Calculations on the Ba₆As₃P (001) surface [P2₁/c] (terminated by half a layer of Ba₂As₂, with 2 Ba beneath, from the bulk band edges) with HSE06 yield a CBM depth below vacuum of 1.60 eV.
With HSE06, we obtain for the Ti₂Mn₂CoIrSi₂ (101) surface [P4̄m2] (terminated by 2 Mn, with 2 Si beneath, from the bulk band edges) a VBM depth below vacuum of 3.47 eV.
Calculations on a Te-on-Ge antisite in MgGeTe₂ [R3̄m] (defect formation energy minimized over growth conditions) with r2SCAN+rVV10 with HSE06 band edges (remark: further charges may be stable) yield a ΔE_f(q = +2) with the Fermi energy at the VBM of 0.83 eV, a ΔE_f(q = +1) with the Fermi energy at the VBM of 0.99 eV and a ΔE_f(q = 0) with the Fermi energy at the VBM of 1.16 eV.
Calculations on a dilute Ba impurity in LaRh₃Si₂ [Imma] with r²SCAN (remark: it replaces La) yield an enthalpy of solution at saturation of 0.07 eV and a volume change ΔV of 3.6 Å³ per solute atom.
Calculations on Si-site Ga paired with interstitial Li in α-quartz SiO₂ with r²SCAN (remark: Ga_Si–Li_i(-2) can rearrange into a lower defect; the host may rearrange around Ga_Si–Li_i(-2); some electrons of Ga_Si–Li_i(-2) may be the host's own; Ga_Si–Li_i can rearrange into a lower defect; the host may rearrange around Li_i(-1)) yield a binding energy for (Ga_Si–Liᵢ)′′ formed from Ga_Si′ + Liᵢ′ (energy released on pairing) of 0.25 eV.
Calculations on ScVTe₂O₈ [P2₁/c] with r2SCAN+rVV10 yield a first-neighbor distance r(V–O) of 1.62 angstrom, a first-neighbor distance r(Te–O) of 1.86 angstrom and a first-neighbor distance r(Sc–O) of 2.00 angstrom.
With r²SCAN, we obtain for the Ag₃BiCd₂O₆ (110) surface [C2/m] (O-terminated, with Cd beneath) a workfunction of 5.96 eV.
With r²SCAN, we obtain for the (101) surface of LuPd2Si2 [I4/mmm] (ending in half a plane of Lu over Pd) a Lu surface-atom displacement along the outward normal, referenced to the slab center of -0.43 angstrom.
With HSE06, we obtain for the (110) surface of chalcopyrite AgGaS2 [I-42d] (ending in S over AgGa, from the bulk band edges) a VBM depth below vacuum of 6.54 eV.
With r²SCAN, we obtain for the CaRu₂Al₁₀ (111) surface [Cmcm] (CaAl-terminated, with Al beneath) a workfunction of 3.67 eV.
Calculations on the Y₁₀Ga₃Sb₃ (101̄1) surface [P6̄2m] (terminated by half a layer of YGa, with YSb beneath) with r²SCAN yield a surface energy γ of 1.13 J m-2.
With HSE06, we obtain for O-site N paired with a vacancy on the Ga sublattice in InGaZnO₄ [P2/m] (ordered arrangement of the alloy atoms) (remark: v_Ga can rearrange into a lower defect) a binding energy for (N_O–V_Ga)′′′ formed from N_O× + V_Ga′′′ (energy released on pairing) of -0.21 eV.